crystal  symmetry  case  functional  remark  result
BiSb2GaTe6  Cm  free-standing 2D crystal, 1-layer-thick film  HSE06+D3  -  calculated min. direct gap 0.903 eV
RhAsP  P21/c  -  r²SCAN  -  volume per atom 16 A^3/atom
LaScPt2Ge2  P-3m1  -  PET-OMAD-S (machine-learned potential)  -  volume per atom 19 A^3/atom
V3Co4Ga  Fmmm  -  PBEsol  doubtful: it relaxed to a cell whose proportions differ from the given one's by over 8%  calculated band gap 0.0 eV